Simulation summary

Within DD-r²SCAN, silicon replacing aluminum adjacent to a nitrogen vacancy (Si_Al–V_N) in aluminum nitride (AlN) (N↑ − N↓ equivalent to 1 μB at q = -1 and 0 μB at q = -2, higher-lying local minimum at q = -1) (remark: one charge is never the lowest (negative U); such values missed their lab check) is found to have a vertical photoluminescence energy for electron capture at charge -1 of 0.51 eV, a vertical optical ionization energy, electron to the conduction band, initial charge state -2 of 2.69 eV, a photon energy of vertical emission on hole capture at charge -2, if radiative of 3.96 eV and a vertical photoionization energy for hole emission from charge state -1 of 6.14 eV.